Simulation summary

With DFT (r2SCAN), we obtain for Al1 Ru4 Ta3 (P4/mmm, #123) a single-crystal elastic constant C11 of 436 GPa, a single-crystal elastic constant C12 of 150 GPa, a single-crystal elastic constant C13 of 184 GPa, a single-crystal elastic constant C33 of 364 GPa, a single-crystal elastic constant C44 of 102 GPa and a single-crystal elastic constant C66 of 109 GPa.
Calculations on Ba2 Bi4 In2 Sr1 (C2/m, #12) with r²SCAN+rVV10 yield a single-crystal elastic constant C11 of 50.9 GPa, a single-crystal elastic constant C12 of 18.4 GPa, a single-crystal elastic constant C13 of 14.3 GPa, a single-crystal elastic constant C22 of 61.9 GPa, a single-crystal elastic constant C23 of 35.1 GPa and a single-crystal elastic constant C33 of 36.5 GPa.
Calculations on C8H8Br2CdN2S2 (P-1, #2) with r²SCAN+rVV10 yield a single-crystal elastic constant C11 of 20.9 GPa, a single-crystal elastic constant C12 of 6.9 GPa, a single-crystal elastic constant C13 of 5.6 GPa, a single-crystal elastic constant C22 of 40.2 GPa, a single-crystal elastic constant C23 of 11.2 GPa and a single-crystal elastic constant C33 of 25.7 GPa.
Calculations on Mo1 Pd2 Pt3 (Cmmm, #65) with DFT (r2SCAN) yield a single-crystal elastic constant C44 of 110 GPa, a single-crystal elastic constant C55 of 126 GPa and a single-crystal elastic constant C66 of 125 GPa.